r²SCAN + SOC run on CsLuSe2 (R-3m) finished: SOC-induced split-off energy of the valence band = 0.43 eV, VB spin splitting = 0.00 meV, VB spin-splitting coefficient α = 0.00 eV Å, spin splitting of the conduction band = 0.00 meV, coefficient α of the linear-in-k spin splitting in the conduction band = 0.00 eV Å
r2SCAN meta-GGA run on La2Ru2Si (#15) finished: reflectance (λ = 450 nm) = 54 %, reflectance (λ = 550 nm) = 55 %, reflectance (λ = 633 nm) = 54 %, reflectance (λ = 650 nm) = 54 %
r2SCAN meta-GGA run on Sc2Ni3In5 (#36) finished: electron occupation of the 5p subshell per indium atom = 2.3, occupied In 5p band center relative to the Fermi level = -3.17 eV
r2SCAN meta-GGA run on CdAm6Si2S14 (#143) finished: mean Cd Bader volume = 15.5 Å^3, mean Am Bader volume = 19.9 Å^3, mean Si Bader volume = 5.3 Å^3, mean S Bader volume = 25.8 Å^3